DFT results

[HSE06] GaAs, Se(As)-O(As) pair, charge +1, spin 1/2, about Cs symmetry, nucleus: As with 4 Ga at 2.43 to 2.46 Å, 6.32 Å from the atom with the most spin (remark: this charge is never the stable one): ∫(ρ↑ − ρ↓) dV over the atom's Voronoi cell = 0.013 electrons, site-projected net spin of s character (PAW sphere) = 0.001 electrons, l = 1 component of the spin population in the atom's PAW sphere = 0.007 electrons
[DD-PBE0 on HSE06 geometries] baddeleyite-type HfO2, Y(Hf)-In(Hf) pair, charge -1, spin 1/2, about C1 symmetry, nucleus: Hf with 7 O at 2.06 to 2.16 Å, 2.1 Å from the atom with the most spin (remark: this charge is never the stable one): ∫(ρ↑ − ρ↓) dV over the atom's Voronoi cell = -0.017 electrons
[PBEsol on HSE06 geometries] Ge, v(Ge)-Sb(Ge) pair, at the measured lattice, charge -1, spin 1, about C3v symmetry, nucleus: Ge with 4 Ge at 2.45 to 2.48 Å, 4.26 Å from the atom with the most spin, mean of 6 alike (remark: the ground state is unsure; probably depends on the cell's size): ∫(ρ↑ − ρ↓) dV over the atom's Voronoi cell = 0.031 electrons
[DD-PBE0 on HSE06 geometries] zincblende SiGe (space group F-43m), S(Si), an ordered alloy, charge +1, spin 1/2, about Td symmetry, nucleus: Si with 4 Ge at 2.40 to 2.41 Å, 5.97 Å from the atom with the most spin, mean of 12 alike: ∫(ρ↑ − ρ↓) dV over the atom's Voronoi cell = 0.008 electrons
[r²SCAN on HSE06 geometries] cubic diamond (C), O(C)-Mg(C) pair, charge +1, spin 3/2, about Cs symmetry, nucleus: C with 3 C at 1.47 to 1.51 Å and 1 Mg at 1.87 Å, 3.27 Å from the atom with the most spin, mean of 2 alike (remark: the ground state is unsure): ∫(ρ↑ − ρ↓) dV over the atom's Voronoi cell = 0.434 electrons
[r²SCAN on HSE06 geometries] HfZrO4 (space group Pc), Al on Zr's site next to Ta on Hf's site, polar orthorhombic phase, Hf and Zr in alternate (001) planes, charge +1, spin 1/2, about C1 symmetry, nucleus: Zr with 7 O at 2.04 to 2.48 Å, 2.48 Å from the atom with the most spin (remark: a lower, rearranged state exists): ∫(ρ↑ − ρ↓) dV over the atom's Voronoi cell = -0.007 electrons
[DD-PBE0 on HSE06 geometries] diamond cubic Si (space group Fd-3m), Au on Si's site next to Sn on Si's site, charge +1, spin 1, about C3v symmetry, nucleus: Si with 4 Si at 2.36 to 2.37 Å, 5.73 Å from the atom with the most spin, mean of 3 alike (remark: the ground state is unsure): ∫(ρ↑ − ρ↓) dV over the atom's Voronoi cell = 0.022 electrons
[PBEsol on HSE06 geometries] ZnGaInO4 (space group P2/m), W(In)-Mg(Zn) pair, Ga and Zn ordered in rows, charge +1, spin 1, on the In site with 6 O at a mean 2.19 Å, about C1 symmetry, nucleus: W with 6 O at 2.02 to 2.12 Å, part of the defect and with the most spin (remark: sensitive to the k-mesh): ∫(ρ↑ − ρ↓) dV over the atom's Voronoi cell = 1.321 electrons
[HSE06] monoclinic ZrO2 (space group P21/c), Os on Zr's site, charge +1, spin 3/2, about C1 symmetry, nucleus: Zr with 7 O at 2.04 to 2.35 Å, 3.38 Å from the atom with the most spin: ∫(ρ↑ − ρ↓) dV over the atom's Voronoi cell = 0.007 electrons, site-projected net spin of s character (PAW sphere) = 0.003 electrons, l = 1 component of the spin population in the atom's PAW sphere = 0.001 electrons, d-projected spin magnetization within the atom's PAW sphere = 0.004 electrons
[r²SCAN on HSE06 geometries] AlN, S(N)-Mg(Al) pair, charge +1, spin 1/2, about Cs symmetry, nucleus: S with 3 Al at 2.19 to 2.22 Å and 1 Mg at 2.35 Å, part of the defect, 3.16 Å from the atom with the most spin: ∫(ρ↑ − ρ↓) dV over the atom's Voronoi cell = 0.052 electrons
[PBEsol on HSE06 geometries] 4H-SiC, Nb(Si), 4H polytype, charge -1, spin 1, on the quasi-cubic site of Si, about C3v symmetry, nucleus: Nb with 5 C at 2.08 to 2.78 Å, part of the defect and with the most spin: ∫(ρ↑ − ρ↓) dV over the atom's Voronoi cell = 1.063 electrons
[HSE06] rutile SnO2 (space group P42/mnm), Ag on Sn's site, charge 0, spin 1/2, about C2h symmetry, nucleus: Ag with 6 O at 2.02 to 2.17 Å, part of the defect and with the most spin: ∫(ρ↑ − ρ↓) dV over the atom's Voronoi cell = 0.339 electrons, site-projected net spin of s character (PAW sphere) = -0.004 electrons, l = 1 component of the spin population in the atom's PAW sphere = -0.006 electrons, d-projected spin magnetization within the atom's PAW sphere = 0.359 electrons, atomic f spin population ρ_f (PAW sphere) = -0.001 electrons
[PBEsol on HSE06 geometries] zircon-type HfSiO4, v(O)-Ti(Hf) pair, charge -1, spin 1/2, about Cs symmetry, nucleus: Si with 3 O at 1.68 to 1.69 Å, 3.37 Å from the atom with the most spin: ∫(ρ↑ − ρ↓) dV over the atom's Voronoi cell = -0.013 electrons
[DD-PBE0 on HSE06 geometries] zircon (ZrSiO4), v(O)-v(O) pair, charge +1, spin 1/2, about C2v symmetry, nucleus: Zr with 7 O at 2.05 to 2.25 Å, 3.7 Å from the atom with the most spin, mean of 2 alike: ∫(ρ↑ − ρ↓) dV over the atom's Voronoi cell = 0.104 electrons
[r²SCAN on HSE06 geometries] tetragonal TiSrO3 (space group I4/mcm), Sc(Ti)-Na(Sr) pair, charge -1, spin 1/2, about C1 symmetry, nucleus: Sc with 6 O at 2.03 to 2.09 Å, part of the defect, 4.32 Å from the atom with the most spin (remark: this charge is never the stable one; some of the distortion may be the host's own): ∫(ρ↑ − ρ↓) dV over the atom's Voronoi cell = -0.001 electrons
[PBEsol on HSE06 geometries] cubic Y2O3, Cl(O), charge -1, spin 1, about C1 symmetry, nucleus: Y with 5 O at 2.18 to 2.45 Å and 1 Cl at 2.66 Å, with the most spin: ∫(ρ↑ − ρ↓) dV over the atom's Voronoi cell = 0.251 electrons